{"compound": "C6NbZr5", "space_group": "#12", "method": "linear response in r2SCAN", "electron-phonon coupling constant λ": 0.37}
{"compound": "PbMgF4", "space_group": "Cmc21", "method": "PBE0", "magnetic moment per atom [Bohr magnetons per atom]": 0.00}
{"compound": "FeO4Sb", "space_group": "#65", "method": "r2SCAN+U", "remark": "without LO-TO splitting", "highest phonon wavenumber at q = 0 (without LO–TO splitting) [cm-1]": 759}
{"compound": "Al2As2O7Sr", "space_group": "#167", "system": "temperature: 300", "method": "Boltzmann equation in r2SCAN", "average lattice thermal conductivity at 300 K from the Boltzmann transport equation with r2SCAN [W/mK]": 3.71, "minimum over directions of the lattice thermal conductivity κl at 300 K from r2SCAN Boltzmann transport [W/mK]": 2.48, "max/min LTC anisotropy at 300 K (DFT-r2SCAN + BTE)": 1.75, "r2SCAN average phonon linewidth-to-frequency ratio at 300 K [%]": 1.8, "off-diagonal fraction κOD/κL at 300 K (BTE, r2SCAN) [%]": 8.00}
{"compound": "BaSn3S4", "space_group": "Pm", "method": "r2SCAN+rVV10", "ρ_calc [g/cc]": 4.89, "signed distance to the hull of all other phases (positive above) [meV/atom]": 43, "cohesive energy [eV/atom]": 4.08}
{"compound": "milotaite (PdSbSe)", "method": "r2SCAN", "formation energy from the elements [eV/atom]": -0.44}
{"compound": "OSeZn2", "space_group": "#122", "method": "r2SCAN's bands fitted to HSE06's (with spin-orbit coupling)", "Eg of the adopted band structure in HSE06 with spin-orbit interaction [eV]": 1.74}
{"compound": "Tc3Ti2", "space_group": "#139", "method": "G0W0 from r2SCAN", "τe at 2 eV (G₀W₀) [fs]": 12.23, "inelastic mean free path (IMFP) of 2 eV electrons from G₀W₀ [nm]": 3.0, "inelastic mean free path (IMFP) of 5 eV electrons from G₀W₀ [nm]": 1.1, "τh at 2 eV (G₀W₀) [fs]": 8.9, "hot-hole inelastic mean free path λh at 2 eV from one-shot GW [nm]": 2.5}